DFT results

Calculations on the reaction O-H* + WF6 → O-WF5* + HF at a full inhibitor layer of bis(dimethylamino)dimethylsilane (bound by SiMe2(NMe2)2 + H* → SiC4H12N* + C2H7N; 2.1 per nm²) on amorphous SiO2 with 4.1 OH per nm² (1.45 nm² cell) with r2SCAN+rVV10 (remark: not checked against measurements; one patch of a glass that a learned potential made; the slab has a lower form) yield an E_TS − E(separated reactants) of 0.60 eV, a surface reaction barrier starting from the adsorbed state of 1.04 eV, an E_TS(inhibited) − E_TS(uninhibited), each at its best site of 0.65 eV, a final-state energy with products adsorbed, relative to reactants at infinite separation of -0.02 eV and an energy of the separated products relative to the separated reactants of 0.17 eV.

With rev-vdW-DF2//r2SCAN+rVV10, we obtain for the reaction O-[C4H12NSi]* + AlMe3 → O-AlMe2* + [C4H12NSi]Me (AlMe3 = trimethylaluminium) at a full inhibitor layer of bis(dimethylamino)dimethylsilane (bound by SiMe2(NMe2)2 + H* → SiC4H12N* + C2H7N; 1.8 per nm²), less one molecule per cell, on amorphous Al2O3 film surface with an areal OH density of 7.2/nm² (1.11 nm² surface unit cell) (remark: not checked against measurements; from a constrained structure, not a true saddle; one patch of a glass that a learned potential made; other bonds change too; the slab has a lower form) an E_TS − E(separated reactants) of -0.22 eV and a surface reaction barrier starting from the adsorbed state of 1.36 eV.

Calculations on the reaction [C5H4N]* + Hf(MeCp)2Me(OMe) → Me* + [C5H4N]Hf(MeCp)2(OMe)* (Hf(MeCp)2Me(OMe) = methoxo(methyl)bis(methylcyclopentadienyl)hafnium) at a full inhibitor layer of pyridine (bound by pyridine → C5H4N* + ½ H2; 4.7 per nm²) on bare W(110) surface (1.48 nm² surface unit cell) with optB88-vdW//r2SCAN+rVV10 (remark: not checked against measurements; from a constrained structure, not a true saddle) yield an E_TS − E(separated reactants) of 3.65 eV and a surface reaction barrier starting from the adsorbed state of 4.53 eV.

With optB88-vdW//r2SCAN+rVV10, we obtain for the reaction [C6H5S]* + MoCl5 → Cl* + [C6H5S]MoCl4 at a full inhibitor layer of benzenethiol (bound by PhSH + NH2* → C6H5S* + NH3; 3.4 per nm²), less one molecule per cell, on amorphous Si3N4 film surface with NH2 and NH site densities of 4.3 and 4.3 nm⁻², respectively (1.16 nm² surface unit cell) (remark: not checked against measurements; from a constrained structure, not a true saddle; its edge-sharing tetrahedra may be unusually reactive; one patch of a glass that a learned potential made; the slab has a lower form) an E_TS − E(separated reactants) of 0.74 eV and a surface reaction barrier starting from the adsorbed state of 2.14 eV.

With optB88-vdW//r2SCAN+rVV10, we obtain for the reaction HfI4 → HfI3* + I* at a full inhibitor layer of aniline (bound by aniline → C6H6N* + ½ H2; 1.9 per nm²), less one molecule per cell, on bare Ru(0001) surface (1.57 nm² surface unit cell) (remark: not checked against measurements; other bonds change too) an E_TS − E(separated reactants) of -4.37 eV, a surface reaction barrier starting from the adsorbed state of 0.07 eV, an E_TS(inhibited) − E_TS(uninhibited), each at its best site of 0.27 eV and a final-state energy with products adsorbed, relative to reactants at infinite separation of -4.46 eV.

Calculations on the reaction O-H* + AlMe2(OiPr) → O-AlMe(OiPr)* + CH4 (AlMe2(OiPr) = isopropoxodimethylaluminium) on amorphous HfO2 film surface with an areal OH density of 6.7/nm² (1.19 nm² surface unit cell) with r2SCAN+rVV10 (remark: this method missed its lab check on barriers; one patch of a glass that a learned potential made) yield an E_TS − E(separated reactants) of -1.82 eV.